Computed values

the aqueous oxidation of the Ga-As bond of Ga(OH)2(H2O)-AsH2 (a cluster model of GaAs) by HO2⁻ (3 further explicit waters, etchant at 1 mol/L, multistep oxidation) was studied in LC-ωPBE-D3(BJ)/SMD//B3LYP-D4 (remark: this method missed its lab check; the change with temperature is unreliable; the metal has fewer neighbors than in many solids, so may react far more easily than its film; the metal may hold too few waters; ωB97M-V's barriers on metals are below measured ones), where its log10 of the Eyring rate per bond in s⁻¹ (80 °C, 1 mol/L of etchant) equals -4.9.

Within ωB97M-V/C-PCM//B3LYP-D4, the Ge-O bond-breaking step in wet etching of GeO2 (modeled by the Ge(OH)3-OGe(OH)3 cluster) by liquid water (extra explicit H2O: 4, medium: pure water, mechanism: associative) (remark: this method missed its lab check; the change with temperature is unreliable) is found to have a log10 of the Eyring rate per bond in s⁻¹ (80 °C, in pure water) of 2.1 and a log10 of the Eyring rate per bond in s⁻¹ (160 °C, in pure water) of 1.7.